{"compound": "B2 PdCu", "space_group": "Pm-3m", "system": "Hf substituting for Cu, 25% Hf", "method": "WC+SOC", "remark": "doubtful: the average over energy may be far from the value at the Fermi level itself, and can even change the other way", "DOS near EF (about ±0.4 eV) [states/eV per atom]": 0.389}
{"compound": "orthorhombic perovskite YbVO3", "system": "(001) face, 5.2-Å-thick slab", "method": "HSE12", "net magnetic moment μ [μB per atom]": 0.2}
{"compound": "MgZrPdAg", "space_group": "F-43m", "system": "(110) face, 13.9-Å-thick slab", "method": "PBEsol", "DOS near EF (about ±0.2 eV) [states/eV per atom]": 0.652}
{"compound": "HfTiNbSn", "space_group": "P4mm", "method": "r2SCAN", "computed electronic band gap [eV]": 0.0}